At the optB88-vdW level, Cd2 Mg2 Se3 Te1 [Pm, no. 6] shows a volume of 29.5 Å³/atom.
At the hybrid DFT (HSE06) level, Au1 Pd1 Zr4 [I422, no. 97] (on the lattice of Zr4PdCu) shows a computed band-gap energy of 0.00 eV.